DFT results

Q: What does r2SCAN+rVV10 give for an adsorbed Mo monomer on compressively strained Cu(110) (1.5%, biaxial) (remark: this method missed its lab check on metal adatoms; the adatom is metastable, as it's lower once it enters or rearranges the surface; functionals disagree on its spin)?
A: The Eb of the adatom relative to the free atom (negative = bound) is -3.012 eV.